DFT results

When a (001)-oriented Mg₂Ir surface (I4/mmm, no. 139) is calculated with DFT-r2SCAN, the γ_surf is 0.61 J/m^2.
We ran DFT-r2SCAN on a (201)-oriented ordered BeSnAs₀.₅P₁.₅ surface (C2, no. 5) and found that its γ_surf is 1.02 J/m^2.
We ran DFT-r2SCAN on a (113)-oriented ordered Hf₀.₅Ti₀.₅Ge₂ surface (Amm2, no. 38) and found that its γ_surf is 1.15 J/m^2.
We ran DFT-r2SCAN on a (201)-oriented KMgBO₃ surface (P2₁3, no. 198) and found that its γ_surf is 0.84 J/m^2.
We ran DFT-r2SCAN on the (110) surface of Zr6Sn2O (P4/mnc) and found that its γ_surf is 1.57 J/m^2.
We ran DFT-r2SCAN on the (110) surface of TlMg16Ga7P8N32 (Cm) and found that its γ_surf is 1.44 J/m^2.
We ran r²SCAN+rVV10 on a (011̄)-oriented In₃₁TcTe₁₆S₃₂ surface (P1, no. 1) (remark: may be polar) and found that its γ_surf is 0.54 J/m^2.
We ran DFT-r2SCAN on a (101̄4)-oriented Y₂Pt₃Cu surface (R3̄m, no. 166) and found that its γ_surf is 1.55 J/m^2.
When the (51-1) surface of Pd8CuAu2 (C2/m) is calculated with DFT-r2SCAN, the γ_surf is 1.41 J/m^2.
We ran DFT-r2SCAN on a (103)-oriented ZrTaOs surface (Imma, no. 74) and found that its γ_surf is 2.77 J/m^2.
We ran DFT-r2SCAN on a (112̄) slab of AgZn₂O(BO₃) (P2₁/c, no. 14) and found that its γ_surf is 0.65 J/m^2.
When a (312)-oriented ordered Cd₀.₈Zn₀.₂Te surface (I4̄, no. 82) is calculated with r²SCAN+rVV10, the γ_surf is 0.39 J/m^2.
When a (103)-oriented Be₂PbSiP₄ surface (I4̄, no. 82) is calculated with DFT-r2SCAN, the γ_surf is 0.87 J/m^2.
When the (102) surface of Ca2AgInTe4 (I-42m) is calculated with r²SCAN+rVV10, the γ_surf is 0.40 J/m^2.
We ran DFT-r2SCAN on a (001)-oriented Nb₂Pt₃ surface (Immm, no. 71) and found that its γ_surf is 2.60 J/m^2.
We ran r²SCAN+rVV10 on a (010)-oriented K₂ZnBr₄ surface (P2₁/m, no. 11) and found that its γ_surf is 0.18 J/m^2.
We ran r²SCAN+rVV10 on a (211)-oriented Ni₃Bi₂S₂ surface (I2₁3, no. 199) (NM calculation) and found that its γ_surf is 0.93 J/m^2.
When a (113)-oriented Y₃Pd₂Ag₃ surface (Cmcm, no. 63) is calculated with r²SCAN+rVV10, the γ_surf is 1.39 J/m^2.
When a (311)-oriented MnV₂O₄ surface (Fd3̄m, no. 227) is calculated with DFT-r2SCAN (remark: may be polar), the γ_surf is 1.47 J/m^2.
We ran DFT-r2SCAN on a (210)-oriented Hf₂ZrGe₂ surface (P4/mbm, no. 127) and found that its γ_surf is 2.08 J/m^2.
When a (101̄0)-oriented Mg₁₄AlBi surface (P6̄m2, no. 187) is calculated with DFT-r2SCAN, the γ_surf is 0.62 J/m^2.
When a (101̄7)-oriented O3-NaScO₂ surface (R3̄m, no. 166) is calculated with DFT-r2SCAN, the γ_surf is 1.02 J/m^2.
When a (110)-oriented Cu₂NiO₄ surface (C2/c, no. 15) is calculated with DFT-r2SCAN, the γ_surf is 1.20 J/m^2.
We ran DFT-r2SCAN on a (112̄2)-oriented CaMn₂F₆ surface (P3̄1m, no. 162) and found that its γ_surf is 0.58 J/m^2.